First-principles data

Crystal; Symmetry; Method; Result
Rh3In; No. 194; r²SCAN with the coupling to phonons; Sommerfeld coefficient γ in r2SCAN, with any correction for spin-orbit coupling 6.93 mJ/(mol K²)
Th4Os2Br3; P-3m1; Eliashberg theory (on r²SCAN's linear response, with PBEsol's spin-orbit correction); "Sommerfeld coefficient γ in r2SCAN, with any correction for spin-orbit coupling 21.44 mJ/(mol K²); superconducting temperature by anisotropic Eliashberg theory in r2SCAN, with any correction for spin-orbit coupling 1.9 K; electron-phonon coupling λ 0.67; superconducting temperature by isotropic Eliashberg theory 1.6 K; London penetration depth without defects in r2SCAN, with any correction for spin-orbit coupling 114 nm; coherence length without defects in r2SCAN, with any correction for spin-orbit coupling 154 nm"